First-principles data

When Ca$_{2}$NiCu (space group Amm2) is calculated with MACE-MPA-0 (machine-learned potential) (remark: without LO-TO splitting), the highest optical phonon frequency at Γ is 206 cm-1. We ran revTPSS on SrNiSeO$_{6}$ (space group P312) (at 6 GPa) and found that its theoretical E$_{g}$ (direct) is 1.369 eV.